| crystal | space group | case | functional | remark | shortest distance from Re to the nearest Re [Å] | shortest distance from Re to the nearest Al [Å] | shortest distance from Al to the nearest Al [Å] |
|---|---|---|---|---|---|---|---|
| Al₆Re | Cmcm | randomly distributed Re_Al substitutional defects, 6.1 defects per 100 lattice sites, i.e. 7% of the Al sublattice | DFT (PBEsol) | the perfect host distorts too; many defects may have changed form on relaxing | 2.44 | 2.45 | 2.47 |